Computed values

Task: estimate the r²SCAN molecular dynamics result for the Si PKA in hexagonal SiC [P6₃mc] (4H polytype, on one of the polytype's inequivalent sites, bonded to 4 C, 192-atom cell at 0 K, kicked about 3° off [000-1], 68° from pointing at a bonded neighbour, on a line that passes 0.2 Å from the C atom 3.1 Å ahead, one trajectory after a recoil of 42.8 eV).
Answer: number of vacant C sites left 0.00, number of vacant Si sites left 0.00, number of atoms left out of place (interstitial, shifted or on another element's site) 1, number of atoms that took a like atom's site 0.00 and final distance of the struck atom from its site 0.1 Å